According to LAK, Ta substituting for W (site 2 of 4) in W4Re3 (space group I4mm) (25% Ta) has a density of states N(E) averaged over approximately E_F ± 0.4 eV of 0.648 states/eV per atom.

At the PET-OMAD-S (machine-learned potential) level, substitutional nitrogen on the carbon site in orthorhombic SiC (space group Imm2, No. 44) (+2.25% (110) epitaxial strain, dopant fraction 1/16) shows a substitutional energy of -1.4 eV.

At the r2SCAN+rVV10 level, orthorhombic TiIrSi2(010) surface (space group Pmc2_1, No. 26) (4.7 Å slab) (remark: doubtful: it includes the strain energy of another functional's geometry) shows a specific surface energy of 1.8 J m⁻².

According to PBE, a neutral bismuth vacancy (site 1 of 2) in rhombohedral Bi2FeAlO6 (space group R3, No. 146) (30 atoms per supercell) has a net spin magnetic moment per cell of 12 μB and a largest local magnetic moment (spin contribution) of 3.913 μB.

At the PBE level, substitutional lithium on the sodium site (site 1 of 2) in monoclinic Na3Ag2Cl5 (space group C2/m, No. 12) (on 1 of 9 sublattice sites) shows a lattice parameter a of 6.946 Å, a unit cell dimension b of 4.010 Å, a c-axis lattice parameter of 16.20 Å, an avg. dopant–NN distance (6 neighbors) of 2.701 Å and a ΔV_atom/V_atom of -1.563 %.

According to PET-OMAD-S (machine-learned potential), substitutional boron on the silicon site (site 1 of 8) in monoclinic Si8C7Ge (space group Pm, No. 6) (on 1 of 16 sublattice sites) has a substitutional energy of 1.6 eV.

According to HSE03, a (110) thin film of CuZnO2 (~8 Å thick ({110} of the parent tetragonal lattice)) has a theoretical bandgap energy of 0.2 eV.

According to PBE, orthorhombic ordered TaW0.5Mo0.5Si4(010) surface (space group Cmm2, No. 35) (12.0 Å slab) has a specific surface energy of 2.1 J m⁻².